DFT results

Pt5Rh3 (space group R-3m)
functional: r²SCAN
formation energy from the elements: 0.0 eV per atom

Ag3RhCo6 (space group P3m1)
functional: HSE06
remark: doubtful
formation energy from the elements: 0.1 eV per atom

Zr₂Au₄Ag₃ (space group C2/m)
functional: r2SCAN+SOC
remark: doubtful: it includes the strain energy of another functional's geometry
formation energy from the elements: -0.4 eV per atom

MgZnS2 (space group P3m1)
functional: PBEsol
formation energy from the elements: -1.1 eV per atom

RbAuF₆ (space group R3̄)
functional: WC
remark: doubtful: it includes the strain energy of another functional's geometry
formation energy from the elements: -1.6 eV per atom

Pb7Bi3O2 (space group I4/mmm)
functional: PBEsol
formation energy from the elements: -0.3 eV per atom

Ga₃B₃N₄As₂ (space group Amm2)
functional: r2SCAN+D3(BJ)
formation energy from the elements: 0.0 eV per atom

NiAuCu₂In₈ (space group I4/mmm)
functional: r²SCAN
formation energy from the elements: -0.2 eV per atom

W₃MoCu₂Al₁₀ (space group P4/mmm)
functional: TM
remark: doubtful: it includes the strain energy of another functional's geometry
formation energy from the elements: -0.2 eV per atom

Zr₃Nb₅Si₈ (space group Pm)
functional: PBEsol
formation energy from the elements: -0.8 eV per atom

Cu₃Ga (space group Fm3̄m)
functional: LDA
formation energy from the elements: -0.1 eV per atom

Ca₂BiTaO₆ (space group C2/m)
functional: WC
remark: doubtful: it includes the strain energy of another functional's geometry
formation energy from the elements: -2.6 eV per atom

WCr4Al (space group F-43m)
functional: revTPSS
formation energy from the elements: 0.0 eV per atom

Cd₂HgMg₂S₄Se (space group C2), C2 ordering, 56% unlike pairs
functional: PBEsol
formation energy from the elements: -0.8 eV per atom

TiFe₂Cd (space group P4/mmm)
functional: r2SCAN+rVV10
remark: doubtful
formation energy from the elements: 0.1 eV per atom

CrCo2B4 (space group Immm)
functional: r²SCAN
formation energy from the elements: -0.3 eV per atom